Task: estimate the DFT (LDA) result for a gallium atom occupying a carbon lattice site in orthorhombic NaHCN2 (Pbcm, #57) (1 in 8) (remark: doubtful: it includes the strain energy of another functional's geometry).
Answer: substitution energy 3.8 eV

Task: estimate the r2SCAN+rVV10 result for a germanium atom occupying an antimony lattice site in hexagonal Sr3BSbO3 (P6_3/mmc, #194) (1 in 6).
Answer: substitution energy 2.5 eV

Task: estimate the DFT-PBEsol result for a carbon atom occupying an oxygen lattice site (site 1 of 5) in triclinic CaGe2O5 (1 in 20).
Answer: substitution energy 7.7 eV

Task: estimate the DFT-PBEsol result for a phosphorus atom occupying a tellurium lattice site in tetragonal Be2SeTe (I-42d, #122) (1 in 16).
Answer: substitution energy 1.1 eV

Q: What does DFT (LDA) give for a silver atom occupying a gold lattice site in triclinic Au2Cu13 (P-1, #2) (1 in 4) (remark: doubtful: it includes the strain energy of another functional's geometry)?
A: The substitution energy is 0.4 eV.

Q: What does DFT (LDA) give for Zn substituting for W in WAs2 (C2/m) (1 in 12) (remark: doubtful: it includes the strain energy of another functional's geometry)?
A: The substitution energy is 1.3 eV.

Q: What does DFT-r2SCAN give for a chromium atom occupying a vanadium lattice site in tetragonal V2W (I4/mmm, #139) (1 in 18)?
A: The substitution energy is 0.3 eV.

Task: estimate the PET-MAD-S 1.6 (machine-learned potential) result for W substituting for Zr in Zr2GaSb3 (P-4m2) (1 in 8).
Answer: substitution energy 2.8 eV